Computed values

Crystal & Space group & Functional & Remark & Magnetic moment [μB/atom] \\
\hline
Na3CaOF3 & Pm-3m & DFT (r2SCAN) & - & 0.00 \\
ScHf$_{2}$Ge$_{4}$VSe$_{12}$ & Pm & r2SCAN+rVV10 & the magnetic order is undecided & 0.00 \\